Within VASP (PBE+U), Pd(100)|MgO|NiO|MgO at −0.7% strain is found to have a work function (WF) of 3.49 eV, an ordering energy (ΔE_ord) of 80.6 meV, a film stress of -22.9 N/m and an interface separation work (W_sep) of 0.678 J m-2.
Ag(100)|ZnO|NiO|MgO at −2% strain was studied in VASP (PBE+U), where its work function (WF) equals 3.37 eV, its ordering energy (ΔE_ord) equals 62.0 meV and its interface separation work (W_sep) equals 0.292 J m-2.
the MgO/NiO/MgO/Ag(100) system (ε = −1.2%) was studied in VASP (PBE+U), where its work function (WF) equals 2.95 eV, its ordering energy (ΔE_ord) equals 62.5 meV and its interface separation work (W_sep) equals 0.344 J m-2.
Within our DFT code (r2SCAN), Au(100)|MgO|MgO|NiO at −2% strain is found to have a work function (WF) of 4.41 eV, an ordering energy (ΔE_ord) of 115 meV and an interface separation work (W_sep) of 0.611 J m-2.